{"formula": "rhombohedral Zn4S2SeTe", "sg": "R3m", "xc": "PET-OMAD-S (machine-learned potential)", "bulk modulus [GPa]": 63}
{"formula": "HfS2", "case": "two-dimensional crystal, uniaxial ε = -2% along the shortest lattice translation", "xc": "PET-OMat-S (machine-learned potential)", "energy relative to the unstrained cell [meV/atom]": 3.628, "uniaxial stress, positive in tension [N/m]": -1.543}